Computed values

formula; space group; case; method; result
cubic AlSe (aluminium monoselenide); Fm-3m, No. 225; -; r2SCAN+D3(BJ); "DOS within ~0.2 eV of EF 0.427 states/eV per atom; ⟨vF⟩ 8.770 10⁵ m/s; energy relative to the R3m phase 370.8 meV/atom"
tetragonal ZnIn2Se4 (zinc indium selenide); P-42m, No. 111; +2% equibiaxial strain in (001), other strain components zero; LDA; lowest zone-center optical phonon frequency (negative if imaginary) 53.11 cm⁻¹